First-principles data

optB86b-vdW predicts that PbAuTe3 [R3m] (no spin) has an E$_{form}$ of -0.10 eV per atom.
r²SCAN+rVV10 gives rhombohedral TlTa$_2$Te$_4$ [R-3m] an E$_{form}$ of -0.34 eV per atom.